Calculations on selenium-site antimony in ordered PbCdS1.5Se0.5 (R-3m) (on 1 of 4 sublattice sites) with rVV10 (remark: doubtful: it includes the strain energy of another functional's geometry) yield a substitution energy of 2.3 eV.
With TM, we obtain for sulfur-site antimony in Hf3SSe3Te2 (P3m1) (on 1 of 4 sublattice sites) (remark: doubtful: it includes the strain energy of another functional's geometry) a substitution energy of 2.9 eV.
Calculations on indium-site gallium in Sr2Cu3InGe4 (P-4m2) (on 1 of 4 sublattice sites) with HSE06 yield a substitution energy of -0.2 eV.
With r²SCAN, we obtain for Mo substituting for Sb in CdSb2O6 (P-31m) (1 in 6) a substitution energy of -0.9 eV.
Calculations on selenium-site antimony in ordered ZnS0.75Se0.25 (P6_3mc) (on 1 of 6 sublattice sites) with r²SCAN yield a substitution energy of 2.8 eV.
With optB88-vdW, we obtain for Ta substituting for Hf in HfZrAsP (P-3m1) (1 in 8) (remark: doubtful: it includes the strain energy of another functional's geometry) a substitution energy of 1.4 eV.
With GGA-PBEsol, we obtain for Be substituting for Pt in Pt2B (P63/mmc) (1 in 16) a substitution energy of 0.1 eV.
Calculations on tantalum-site sodium in rock-salt TaC (on 1 of 27 sublattice sites) with PET-OMat-S (machine-learned potential) yield a substitution energy of 3.1 eV.
With LDA, we obtain for tungsten-site tantalum in Na2WO4 (I4_1/amd) (on 1 of 4 sublattice sites) (remark: doubtful: it includes the strain energy of another functional's geometry) a substitution energy of 1.1 eV.
With LDA, we obtain for Br substituting for Se (site 5 of 5) in Sn4Ge4SSe7 (Pm) (1 in 14) (remark: doubtful: it includes the strain energy of another functional's geometry) a substitution energy of -0.1 eV.
With HSE06, we obtain for ruthenium-site yttrium in RuSn2 (I4/mcm) (on 1 of 8 sublattice sites) a substitution energy of -0.1 eV.
With HSE06, we obtain for gallium-site indium in Mg6ZnGa (Amm2) (on 1 of 8 sublattice sites) a substitution energy of -0.1 eV.
Calculations on selenium-site arsenic in NpOSe (P4/nmm) (on 1 of 8 sublattice sites) with HSE06 (remark: doubtful: it includes the strain energy of another functional's geometry) yield a substitution energy of -1.3 eV.
With r2SCAN+SOC, we obtain for Nb substituting for Pd in A15 V3Pd (Pm-3n) (1 in 8) a substitution energy of 0.6 eV.
Calculations on As substituting for Se in LiCu2TaSe4 (P-42m) (1 in 16) with LDA (remark: doubtful: it includes the strain energy of another functional's geometry) yield a substitution energy of 2.0 eV.
Calculations on aluminum-site zinc (site 3 of 4) in ordered Ga0.2Al0.8P0.4As0.6 (Cm) (on 1 of 12 sublattice sites) with GGA-PBEsol yield a substitution energy of 1.3 eV.
With AM05, we obtain for indium-site zirconium (next to 2 S and 2 Se) in AgIn5S4Se4 (P-42m) (on 1 of 10 sublattice sites) (remark: doubtful: it includes the strain energy of another functional's geometry) a substitution energy of -1.0 eV.
Calculations on silver-site gold in Pt3Ag (P-6m2) (on 1 of 9 sublattice sites) with HSE06 yield a substitution energy of 0.1 eV.
With LDA, we obtain for selenium-site germanium in stannite Cu2ZnSnSe4 (on 1 of 16 sublattice sites) (remark: doubtful: it includes the strain energy of another functional's geometry) a substitution energy of 1.9 eV.
With rVV10, we obtain for P substituting for S (site 4 of 5) in ZrMo3S5Te3 (P3m1) (1 in 20) a substitution energy of 1.8 eV.
With r²SCAN, we obtain for calcium-site hafnium in Ca2In8Sn (Cmmm) (on 1 of 6 sublattice sites) a substitution energy of 1.2 eV.
Calculations on nitrogen-site carbon (next to 2 Hf, 2 Ti and 2 Zr) in ordered Hf0.5ZrTi0.5N (Amm2) (on 1 of 8 sublattice sites) with r²SCAN yield a substitution energy of 1.8 eV.
Calculations on cadmium-site manganese (site 1 of 5) in Cd5HgS3Se3 (P3m1) (on 1 of 15 sublattice sites) with r2SCAN+rVV10 (remark: doubtful: it includes the strain energy of another functional's geometry) yield a substitution energy of -0.5 eV.
With MACE-MPA-0 (machine-learned potential), we obtain for barium-site cesium (next to 8 Ba, 4 Ca and 2 Sr) in ordered Ba0.5Sr0.25Ca0.25 (P4mm) (on 1 of 16 sublattice sites) (remark: doubtful: it relaxed to a cell whose proportions differ from the given one's by over 8%) a substitution energy of 0.7 eV.
With PET-OMat-S+D3(BJ) (machine-learned potential), we obtain for Hf substituting for Y in a sheet of Y2CI2 (1 in 14) a substitution energy of 0.2 eV.
Calculations on tellurium-site chlorine (next to 1 Pt and 2 V) in a sheet of PtV2Te6 (on 1 of 18 sublattice sites) with HSE06 yield a substitution energy of -1.2 eV.
Calculations on ruthenium-site iron in MgRu2Ge2 (P4/mbm) (on 1 of 12 sublattice sites) with BEEF-vdW (remark: doubtful: it includes the strain energy of another functional's geometry) yield a substitution energy of 0.7 eV.
Calculations on zinc-site cadmium (site 1 of 2) in ZnTe (Pmmn) (on 1 of 12 sublattice sites) with r²SCAN (remark: doubtful: it includes the strain energy of another functional's geometry) yield a substitution energy of 0.1 eV.
Calculations on tin-site antimony (5-fold site) in LaNiAuSn2 (Cmme) (on 1 of 12 sublattice sites) with r²SCAN yield a substitution energy of -0.2 eV.
Calculations on lead-site gallium (site 1 of 6) in Pb6SSe2Te3 (P3m1) (on 1 of 18 sublattice sites) with GGA-PBEsol yield a substitution energy of 1.0 eV.
With r2SCAN+D3(BJ)-ATM, we obtain for tantalum-site molybdenum in Mg2TaN3 (C2/m) (on 1 of 6 sublattice sites) a substitution energy of 3.1 eV.
Calculations on tungsten-site indium in MoPt2-type WPt2 (on 1 of 9 sublattice sites) with HSE06 yield a substitution energy of 0.3 eV.